According to r²SCAN, Ta at the coincidence interface of Rh(111) with bcc Ta(110) (most stable site, one solute atom per 0.75 nm², matched at 6:5 surface cells, rotated by 19.5°, Ta strained by -0.4% and -2.4%) (remark: an idealized interface, with no sites tried inside the Ta) has a solute-to-nearest-Rh distance for the Ta solute of 2.64 angstrom, a Bader charge of the tantalum solute of 1.61 e and a Voronoi atomic volume of segregated Ta of 14.0 Å^3.

At the rev-vdW-DF2 + harmonic transition-state theory level, diffusion of subsurface C toward the Ni/Si-terminated NiSi(010) surface (axes b < a < c, 1.7 C atoms/nm², from its most stable site up to 2.15 Å deep to that on the surface) (remark: not checked against measurements; a host atom moved far off its site; the saddle leads to a state with a displaced host atom) shows a lg(k/s⁻¹) at 200 °C of 5.8, a lg(k/s⁻¹) at 300 °C of 7.0 and a lg(k/s⁻¹) at 400 °C of 7.9.

At the DD-r2SCAN level, N on Si's site next to interstitial Ni in diamond cubic Si (Fd-3m) (net spin 0 μB at charge +1 and 1 μB at charge 0, in a metastable form at charge 0) (remark: other motions may carry the capture; such barriers missed their lab check, and real ones can be far lower) shows a Marcus barrier for electron capture in charge state +1 of 0.31 eV.

According to PBEsol on rescaled r2SCAN geometries, a free-standing 0.64 nm thick (111) film of TaN (Fm-3m) (5 atomic layers, both faces Ta-terminated, 300 K, current along [1-21]) (remark: not checked against measurements) has a Sharvin conductance per unit width with E_F shifted by -0.2 eV of 5.17 G₀/nm, a Sharvin conductance per unit width with E_F shifted by -0.1 eV of 4.82 G₀/nm, a Sharvin conductance per unit width with E_F shifted by +0.1 eV of 7.16 G₀/nm and a Sharvin conductance per unit width with E_F shifted by +0.2 eV of 7.64 G₀/nm.

At the transition-state theory on CCSD(T)//PBE0-D3(BJ) level, the gas-phase reaction Rh(OAc)3 + H2 → RhH(OAc)2 + AcOH (remark: not checked against measurements; oxidative addition wasn't searched) shows a log10 of the reaction frequency per molecule (s⁻¹) in 100 Pa of co-reactant at 200 °C of -3.0, a log10 of the reaction frequency per molecule (s⁻¹) in 100 Pa of co-reactant at 300 °C of -1.5 and a log10 of the reaction frequency per molecule (s⁻¹) in 100 Pa of co-reactant at 400 °C of -0.5.

According to rev-vdW-DF2, the band of the Hf-O stretch of O bonded to Hf and Mo (mixed with the Mo-O stretch of O bonded to three Hf and Mo; the higher in wavenumber of 2 such; one mode per cell) at the reacting site after the step O-MoO2Cl* + H2O → O-MoO2(OH)* + HCl (earlier: MoO2Cl2 binds at O-H and loses Cl as HCl) on hydroxylated monoclinic HfO2(-111), with 2.3 terminal OH and 2.3 bridging OH per nm² (1.3 nm² cell) (remark: the product may have lower forms) has a ⟨d⟩ of the stretching bonds of 2.207 angstrom.

According to HSE06 on r2SCAN geometries, an O atom (neighbours In at 2.06 Å (which has 5 O), In at 2.10 Å (5 O), In at 2.17 Å (5 O); 2.54 Å from the defect) at an O vacancy (charge 0; the missing O was bonded to 3 In and 1 Ga; nearest metals Ga at 1.5 Å, In at 2.2 Å, In at 2.2 Å, In at 2.8 Å and In at 3.6 Å) in amorphous indium gallium zinc oxide with an atomic ratio of In:Ga:Zn = 10:1:1 (remark: such values missed their lab check; a learned potential made the glass; the structure isn't a minimum in HSE06; includes a lasting rearrangement of the glass) has a ¹⁷O C_Q of 6.13 MHz and a quadrupolar asymmetry of 0.72.

According to HSE, near-interfacial V_O defect with one N atom added, a-HfO2 on a-Al2O3 (0.1 Å into the amorphous Al2O3 from interface 1) (remark: one site in one model; the glass itself may hold the carrier; the defect moves or rebonds away from this site; a nearby site is lower; a lower state of another sort isn't counted; includes a wider rearrangement of the stack; an unsure charge correction; its depth differs with its charge; this method missed its lab check) has a (+5/+4) charge transition level above the VBM of amorphous HfO2 of 0.54 eV.

At the LDA on r2SCAN+rVV10 geometries level, a P42/nmc-phase ZrO2(100) slab between two Ta-terminated TaN(111) contacts held at the same potential (8 cation planes thick, clamped to the polar phase's lattice, pseudocubic indices, fourfold axis in the plane along the polar phase's long axis, rock-salt TaN strained to fit the film, abrupt single-domain model) (remark: not checked against measurements; an electrode reconstructed; a band edge may be pinned at the Fermi level; an electrode reconstructed in the reference capacitor) shows a combined interface and field term in the energy relative to the polar-film capacitor of -0.36 J m⁻².

At the ωB97X-D3(BJ) level, the protolysis transition state (Ga(CH3)3 + CH3CH(CH3)OH → Ga(CH3CH(CH3)O)(CH3)2 + CH4, gas phase) (singlet path) shows a length of the forming H–C bond of 1.43 angstrom and a H–C Mayer bond order (forming bond) of 0.45.

According to HSE06-D3(BJ)//r2SCAN+rVV10, the etch step (*Ge)2(*SiH)Ge• + HCl(g) → (*Ge)2(*SiH)GeCl + H(g) (the dangling bond taking Cl from HCl) on H-terminated Si0.5Ge0.5(100)-(2×1) with one H per dimer atom (1.22 nm² cell) (remark: its k-points omit Γ, so the gap may be too wide; one random arrangement of the alloy) has an E_LUMO of the reacted slab (E_vac = 0, any gas product removed) of -3.54 eV.

According to r2SCAN with HSE06 band edges, the Pt_{i} defect in cubic boron monoarsenide (F-43m, cubic) (remark: a lower state may be missing; spin-orbit coupling matters here, and is left out; less sure for a partly filled d or f shell) has a (+/0) level relative to the valence band maximum of 0.35 eV and a (+/0) level's depth below the conduction band minimum of 1.48 eV.

According to DD-PBE0 on HSE06 geometries, N on B's site next to N on B's site in h-BN (P63/mmc) (at the measured lattice, charge -1, spin 1/2, about C1 symmetry, nucleus: B with 3 N at 1.43 to 1.44 Å, 2.43 Å from the atom with the most spin) (remark: a lower, rearranged state exists) has an isotropic hyperfine parameter a for ¹¹B of 13.9 MHz, an A_dip(¹¹B) (A∥ = A_iso + 2A_dip) of 1.94 MHz, an e²qQ/h for ¹¹B of 3.59 MHz and a net spin within the atom's Voronoi cell of 0.011 electrons.

At the harmonic transition-state theory on rev-vdW-DF2 level, the reaction CH4* → CH3* + H* on Si-terminated PtSi(011) (axes b < a < c) precovered with 3.8 CH3 per nm² (1.58 nm² cell) (remark: this method missed its lab check on clean surfaces' barriers) shows a decadic logarithm of the forward rate coefficient in s⁻¹ at 200 °C of -3.4, a decadic logarithm of the forward rate coefficient in s⁻¹ at 300 °C of -1.1, a decadic logarithm of the forward rate coefficient in s⁻¹ at 400 °C of 0.6, a log10(k_rev/s⁻¹) at 300 °C, per site at unit coverages of -7.1 and a log10(s_r) at 300 °C, with s_r the reactive sticking coefficient without blocking by the layer of -12.3.

According to GGA-PBEsol, the band of the symmetric C-H stretch of CH3 bonded to N (6 modes per cell) at the reacting site after the step Mg-O-H* + Hf(NMe2)4 → Mg-O-Hf(NMe2)3* + HNMe2 (earlier: MgCp2 binds at O-H and loses Cp as CpH, then H2O replaces the grafted group's Cp with OH, releasing CpH) on Q³ α-cristobalite SiO2(101) surface (4.9 SiOH nm⁻²) (1.6 nm² cell) (remark: not checked against measurements; the product may have lower forms) has an integrated IR absorption intensity per cell, polarised along the surface normal of 140 km/mol.

At the ωB97M-V//r2SCAN+rVV10 level, the reaction CH3* + H* → CH4(g) (recombinative desorption) at two top atoms that face each other across a trough (In-CH3 and As-H) on otherwise clean InAs(110) (1.57 nm² cell) (remark: r2SCAN+rVV10 missed its lab check on barriers) shows an activation energy E_a of 1.26 eV and a reverse activation energy from the adsorbed products of 2.26 eV.

At the ωB97M-V//r2SCAN+rVV10 level, the etch step (*N)2(*NH)SiF + HCl(g) → (*N)2SiClF···*NH2 (HCl adding across the Si-N back bond (to *NH)) on β-Si3N4(0001) passivated by 6.0 NH2 and 6.0 NH per nm² (1.50 nm² cell) (remark: not checked against measurements; a proton is already shared or passed in the adsorbed state) shows an E_ads before reaction (negative = bound) of -1.00 eV.

According to HSE06 at r2SCAN's lattice, the Sn_{Ga}–N_{i} center in GaN (gallium mononitride) (charge 0, C1 but nearly Cs symmetry, local vibrational mode: the 2nd highest of 4) has a mode frequency (harmonic) of 792 cm⁻¹.

According to HSE06 ΔSCF on r2SCAN geometries, the O_{P}–Zn_{Ga} center in GaP (gallium monophosphide) (charge 0, atom: O with 3 Ga at 2.01 Å, part of the defect) (remark: such values missed their lab check; one k-point can split like atoms by about 0.3 eV) has an O 1s core-level binding energy shift relative to substitutional O on the P site in charge state +1 of -0.26 eV.

According to PW6B95-D3(BJ)//ωB97X-D3(BJ), the gas-phase ligand-exchange reaction TaI5 + SiH(CH3)3 → TaHI4 + SiI(CH3)3 (remark: not checked against measurements) has an enthalpy change from reactants to products at 298 K of 7.3 kJ/mol.

At the r²SCAN level, the P_{i} defect in Ge (germanium) (charge -1) (remark: rough, as its electronic state depends on the k-points) shows a P–Ge distance to the 2 nearest Ge neighbors of 2.22 angstrom, a distance between P and its 3rd closest Ge neighbor of 2.73 angstrom, a separation between phosphorus and its 4th closest neighboring germanium atom of 2.79 angstrom and a phosphorus–germanium separation for the 5th to 6th closest neighbouring germanium atoms of 3.03 angstrom.

According to BEEF-vdW on rev-vdW-DF2 geometries, an ordered monolayer of the amine C18H39N (R-NH2 → RNH2*, R = octadecyl) on pristine Ru(0001) (remark: not checked against measurements; a small difference, which magnifies errors) has an incremental reaction energy per added molecule (3.97 → 4.54 nm⁻², negative if exothermic) of -0.3 eV and an incremental reaction energy per added molecule (4.54 → 5.29 nm⁻², negative if exothermic) of -3.8 eV.

According to BEEF-vdW on rev-vdW-DF2 geometries, an ordered monolayer of the phosphonic acid C12H27O3P (R-PO(OH)2 → RPO3H* + ½ H2, R = dodecyl) on bare Ni(111) (3.85 molecules per nm², 1 per cell) (remark: not checked against measurements) has an energy change per molecule on reaction of the gas with the uncoated surface (negative if energy is released) of -1.64 eV and a φ (uncoated substrate) of 5.28 eV.

At the G0W0@ωB97X-D3(BJ)//ωB97X-D3(BJ) level, gaseous TiCpF (name: (cyclopentadienyl)fluorotitanium) (remark: not checked against measurements) shows a binding energy of occupied level 7, counted from the highest, with levels of like energy grouped of 14.2 eV, a binding energy of occupied level 8, counted from the highest, with levels of like energy grouped of 18.0 eV, a binding energy of occupied level 9, counted from the highest, with levels of like energy grouped of 18.4 eV, a binding energy of occupied level 10, counted from the highest, with levels of like energy grouped of 22.9 eV, a binding energy of occupied level 11, counted from the highest, with levels of like energy grouped of 27.4 eV and a binding energy of occupied level 12, counted from the highest, with levels of like energy grouped of 34.0 eV.

At the HSE06 on r2SCAN geometries level, an O atom (bonded to 2 Ga and 1 Zn; 3.67 Å from the defect) at an O vacancy holding two H (charge +2; as one H on metal and a hydroxyl; the missing O was bonded to 2 Ga and 1 Zn; nearest metals Ga at 1.8 Å, Ga at 1.9 Å, Zn at 3.2 Å, Ga at 3.4 Å and Ga at 3.5 Å) in amorphous GaZnO_x (Ga/Zn = 2/1) (remark: such values missed their lab check; a learned potential made the glass) shows a ¹⁷O C_Q of 5.53 MHz.

According to binary-encounter-Bethe (BEB) theory on G0W0 levels//ωB97X-D3(BJ), gaseous GeH2(OMe) (name: dihydrido(methoxo)germanium) (remark: not checked against measurements) has a total ionization cross section at an incident electron energy of 10 eV of 0.182 Å², a total ionization cross section at an incident electron energy of 12 eV of 0.528 Å², a total ionization cross section at an incident electron energy of 15 eV of 1.53 Å², a total ionization cross section at an incident electron energy of 20 eV of 3.60 Å², a total ionization cross section at an incident electron energy of 30 eV of 6.53 Å² and a total ionization cross section at an incident electron energy of 50 eV of 8.79 Å².

At the PBEsol ΔSCF on r2SCAN+rVV10 geometries level, a surface O atom (bonded to H and 2 Al, and to In of the adsorbate; 0.1 Å above the adsorbate-free surface's top heavy atom) beside the adsorbed product of the step O-H* + O-InMe2* → (O)2InMe* + CH4 (earlier: InMe3 binds at O-H and loses Me as CH4) on hydroxylated (0001) surface of α-Al2O3 with a bridging OH density of 15.3 nm⁻² (coverage 0.73 per nm²) (remark: its lab check passed, but had no case like this; the product may have lower forms) shows an E_B(O 1s) (adsorbate-free surface E_vac = 0, calibrated to one experimental line) of 536.42 eV and an O 1s binding energy shift relative to the substrate peak of 2.08 eV.

According to HSE06 on r2SCAN+rVV10 geometries, monoclinic (P21/c) HfO2 with Ba on 3.12% of the cation sites and Ta on 6.25% of the cation sites (stress-free, one quasi-random Hf29Ta2BaO64 cell) (remark: not checked against measurements) has an energy relative to the polar o-phase (Pca2_1) of -59.1 meV per formula unit.

According to rev-vdW-DF2, the reaction CH3CH(CH3)OH* → CH3CH(CH3)O* + H* on Rh(111) precovered with 3.0 PF3 per nm² (1.01 nm² cell) (remark: this method missed its lab check on clean surfaces' barriers) has an energy barrier for the surface reaction from the adsorbed initial state of 0.88 eV and a TS energy shift, covered minus clean surface, gas-referenced of -0.08 eV.

According to RPBE, a single Ru adatom on a single pseudomorphic layer of Pd on Cu(100) (remark: not checked against measurements; the adatom is metastable, as it's lower once it enters or rearranges the surface; the adatom is partly embedded, or the surface buckles under it; probably depends on the cell's size; the added element's arrangement is assumed) has a barrier for replacement of a surface-layer atom by the adatom (exchange process) of 0.403 eV.

According to rev-vdW-DF2, Cp ligand loss, Al(N(CH3)2)2(C5H5)(ads) → Al(N(CH3)2)2(ads) + C5H5(ads), on the Al-terminated Ni2Al3(10-11) surface has a length of the breaking Al-C bond in the transition state of 2.86 angstrom, a magnitude of the imaginary vibrational wavenumber at the saddle point, slab kept rigid of 55 cm⁻¹, a net Bader charge on the adsorbate in the activated complex of -2.01 e and a ZPE correction to E_a,fwd of -0.03 eV.

At the ωB97M-V/SMD//B3LYP-D4 with 12 explicit outer waters level, the deprotonation of [Au(NO3)(H2O)3]²⁺ in water to give [Au(NO3)(OH)(H2O)2]⁺ and H⁺ (ligand, in any protonation state: nitrate) (remark: this method missed its lab check; the method's mean absolute error on like measurements is 1.6 log units) shows an acid dissociation exponent at 25 °C of -3.0 and a standard reaction Gibbs energy at 25 °C of -17.2 kJ/mol.